Q: What does SevenNet-0 (machine-learned potential) give for AuIn3 in P42/mnm?
A: The K0 is 38 GPa.

Task: estimate the SevenNet-l3i5 (machine-learned potential) result for NbMoCo6 in P-6m2.
Answer: K0 244 GPa

Task: estimate the PBE+D3(BJ) result for ZrSSe in P3m1.
Answer: K0 37 GPa

When BaTe (Fm-3m) is measured, the bulk modulus is 30.5 GPa (rock-salt).
Task: estimate the PBE result for rock-salt BaTe in Fm-3m.
Answer: K0 28 GPa